DFT results

Calculations on F incorporated on the S sublattice in ordered ZnSe0.25S0.75 [P-43m, cubic] (an ordered alloy) with r2SCAN yield a QTAIM charge of the F atom with the defect in the +1 charge state of -0.79 e and a QTAIM charge of the F atom with the defect in the -1 charge state of -0.82 e.
With PBEsol, we obtain for interstitial F in a heterostructure of monoclinic HfO2(010) between TiN(001) electrodes carrying 3.7 extra O per square nanometre (2.3 Å inside the electrode from interface 1, 9.4×10¹³ per cm²) (remark: one site in one model; the defect moves or rebonds away from this site) a net Bader charge of the F atom of -0.85 e.